Calculated properties

Within DFT (LDA), TaMoSe3Te in P3m1 (-1.5% uniaxial strain along [1-100], other dimensions held) is found to have a D(E) averaged from about 0.2 eV below to about 0.2 eV above EF of 0.637 states/eV per atom.